Calculated properties

- Ge7C in Imm2: PBEsol cell parameter a 3.820 Å, b-axis lattice constant 24.99 Å, c 6.602 Å
- FeCo2 in P-3m1, trigonal: r²SCAN DOS within ~0.4 eV of EF 0.747 states/eV per atom, spin polarization near the Fermi level -63.53 %, maximum local spin moment 3.011 Bohr magnetons
- Ti3MoN2 in C2/m: PBEsol DOS within ~0.4 eV of EF 0.619 states/eV per atom
- La6AlSb2 in P-62m, (10-10) surface, 7.3 Å film: optB88-vdW DOS within ~0.2 eV of EF 1.719 states/eV per atom
- BaCu4As2 in R-3m, rhombohedral, (10-10) facet, 3.6 Å film: r²SCAN surface energy σ 1.0 J m⁻²
- Ti3ZnN2 in P63/mmc, hexagonal, neutral N-site vacancy, 48-atom cell, from the pure elements: PBEsol formation energy 4.1 eV
- LaCO in C2/m, monoclinic, (010) facet, 5.9 Å film: HSE06@PBE ionization potential (IP) 5.1 eV
- NaBa3SbO6 in R-3c, rhombohedral, neutral Na-on-Sb antisite, 44-atom cell, from the pure elements: PBEsol formation energy 8.6 eV
- Ir2AuZn3 in P4/mmm, tetragonal, (110) facet, 8.7 Å film: PET-MAD-S 1.6 (machine-learned potential) surface energy σ 1.6 J m⁻²
- HgBi2 in P-3m1, trigonal, (10-11) facet, 9.4 Å film: PBEsol+D3(BJ) DOS within ~0.2 eV of EF 0.353 states/eV per atom
- MgCd3S2Se2 in R3m: MACE-MPA-0 (machine-learned potential) elastic modulus C44 11.83 GPa, Poisson's ratio (Hill) 0.361, longitudinal acoustic velocity (polycrystalline average) 3.823 km/s, polycrystalline transverse sound velocity 1.785 km/s, Debye temperature from elastic constants 198.5 K
- VOF in Pnma, (100) surface, 10.5 Å film: HSE06 maximum local spin moment 1.719 Bohr magnetons
- Mg14InBi in P-6m2, hexagonal: r²SCAN DOS within ~0.4 eV of EF 0.386 states/eV per atom
- Sc2N in R-3m, rhombohedral: PBEsol formation energy per atom -1.4 eV atom⁻¹
- LaInO3 in P63/mmc, hexagonal, (11-20) facet, 7.6 Å film: HSE06 nearest-neighbor distance averaged over all atoms 2.129 Å, film thickness (nucleus to nucleus) 5.693 Å, shortest interatomic distance 2.017 Å
- Hf2Co4Ga3 in C2/m, monoclinic: HSE06 calculated energy gap 0.0 eV